amorphous SiO2 with a free OH density of 1.4 nm⁻², etch step (*O)3SiF + HCl(g) → (*O)2SiClF + *OH (HCl breaking the Si-O back bond), cleavage of the 1.65 Å bond of the Si initially coordinated by F at 1.58 Å and O at 1.63, 1.63 and 1.65 Å, cell area 1.45 nm² by r2SCAN+rVV10 (remark: one patch of a glass that a learned potential made; one site of one small amorphous model; other bonds change too; the surface is metastable, as it has a lower form) → Si-Cl distance at the transition state (a bond that the reaction forms) 2.59 Å, O-H distance at the transition state (a bond that the reaction forms) 1.06 Å, chlorine–hydrogen separation in the transition state for the bond that breaks 1.73 Å, silicon–oxygen separation in the transition state for the bond that breaks 1.92 Å
dissociative electron ionisation of an isolated POCl2 molecule into PCl2⁺, atomic oxygen and 2 outgoing electrons by CCSD(T)//ωB97X-D3(BJ) (remark: not checked against measurements) → thermodynamic threshold energy at 0 K 13.39 eV
non-crystalline In-Ga oxide of metal composition In:Ga = 1:1, O atom (bonded to 1 In and 2 Ga; 3.12 Å from the defect) at interstitial H (charge -1; as H on metal; nearest metals Ga at 1.5 Å, In at 1.9 Å, In at 3.1 Å, Ga at 3.2 Å and Ga at 3.2 Å) by r2SCAN (remark: such values missed their lab check; a learned potential made the glass; usually not the lowest form at this charge; the sign means little, as η is near 1) → ¹⁷O QCC (C_Q) 4.49 MHz, quadrupolar asymmetry 0.98
CaF2 (No. 225), C1 (fluorite) structure, fully relaxed tensile deformation in the [100] direction by r2SCAN (remark: past the first instability in r2SCAN) → transverse strain along [010] at 12.5% tensile strain -2.1 %, transverse strain along [010] at 15% tensile strain -2.4 %, transverse strain along [010] at 17.5% tensile strain -2.6 %, transverse strain along [010] at 20% tensile strain -2.7 %, transverse strain along [010] at 22.5% tensile strain -2.8 %, transverse strain along [010] at 25% tensile strain -2.8 %
an adlayer of atomic Cl on W(110), 1.14 nm² cell by optB88-vdW//rev-vdW-DF2 → integral formation energy per adsorbate at 0.9 nm⁻², referred to gaseous Cl2 -2.82 eV, integral formation energy per adsorbate at 3.5 nm⁻², referred to gaseous Cl2 -2.87 eV, integral formation energy per adsorbate at 5.3 nm⁻², referred to gaseous Cl2 -2.82 eV, integral formation energy per adsorbate at 7.0 nm⁻², referred to gaseous Cl2 -2.67 eV, integral formation energy per adsorbate at 8.8 nm⁻², referred to gaseous Cl2 -2.59 eV, integral formation energy per adsorbate at 10.5 nm⁻², referred to gaseous Cl2 -2.45 eV
Ni at the coincidence interface between Cu(111) and bcc Ta(110), Γ = 1/0.78 atoms/nm², 14:10 interface supercell, twisted by 10.2°, Ta lattice strained 3.1% and -2.7% by r2SCAN (remark: this method missed its lab check; an idealized interface, with no sites tried inside the Ta; the conductor would break within itself first) → Rice-Wang strengthening energy per solute atom (positive = strengthening, negative = embrittling), solute remaining on the Cu surface 0.32 eV, ΔW_sep (solute on the Cu fracture surface) 0.07 J m⁻²
gas-phase dissociative electron attachment e⁻ + GeMeBr → GeMe + Br⁻ by PBE0-D3(BJ)//ωB97X-D3(BJ) (remark: not checked against measurements) → thermodynamic threshold energy at 0 K 0.34 eV
reaction RhCp(CO)2* + H* → Rh(CO)2* + CpH* on Rh(211) by harmonic transition-state theory on optB88-vdW//rev-vdW-DF2 (remark: the same calculation in rev-vdW-DF2 missed its lab check on barriers; a bond is so stretched that an adsorbate may be little more than its pieces; the saddle is only one stage's, and another may be higher; DFT didn't follow the whole path) → log₁₀(k1/s⁻¹), forward step, per site with θ = 1 for each adsorbed reactant, T = 200 °C 3.2, log₁₀(k1/s⁻¹), forward step, per site with θ = 1 for each adsorbed reactant, T = 300 °C 4.9, log₁₀(k1/s⁻¹), forward step, per site with θ = 1 for each adsorbed reactant, T = 400 °C 6.1